{"formula": "N_O defect in amorphous InGaZnO4", "case": "O site, first coordination shell in the undefected structure: 2 Ga (1.84, 1.88 Å) + 1 Zn (2.03 Å)", "xc": "DD-PBE0", "remark": "a learned potential made the glass; not checked against measurements, and a related check on crystals missed; a single hole may be bound too weakly; one site in one model", "donor ionization energy (+/0) [eV]": 1.29, "E_CBM - E(0/−) [eV]": 1.31, "E(+/0) - E_VBM [eV]": 2.22, "acceptor ionization energy (0/−) [eV]": 2.20}